{"formula": "Ba₂TiGeO₆", "sg": "Fm3̄m", "xc": "DFT (LDA)", "remark": "doubtful", "hole effective mass mh* harmonically averaged over directions [m0]": 1.077}
{"formula": "Hf₂N₂Se", "sg": "Immm", "xc": "DFT-r2SCAN", "hole effective mass mh* harmonically averaged over directions [m0]": 0.391, "energy difference ΔE with respect to the P3̄m1 phase [meV atom⁻¹]": 15.68}